{"formula": "BiSe4V", "sg": "P21/m, monoclinic", "case": "input structure in space group P21/m", "xc": "DFT (PBEsol)", "minimum pair distance r_min around Bi sites [Å]": 2.754}